Computed values

Compound & Case & Functional & Remark & ¹⁷O quadrupolar coupling constant C_Q [MHz] & EFG asymmetry parameter η \\
\hline
low-density amorphous InGaZnO4 (5.24 g/cm³) & O atom (neighbours Ga at 1.84 Å (which has 4 O), Ga at 1.84 Å (4 O), In at 2.50 Å (5 O); 2.35 Å from the defect) at interstitial H (charge -1; as H on metal; nearest metals In at 1.8 Å, In at 1.9 Å, Zn at 2.6 Å, Ga at 2.8 Å and In at 3.4 Å) & HSE06 on r²SCAN geometries & such values missed their lab check; a learned potential made the glass; usually not the lowest form at this charge; includes a lasting rearrangement of the glass & 5.84 & 0.38 \\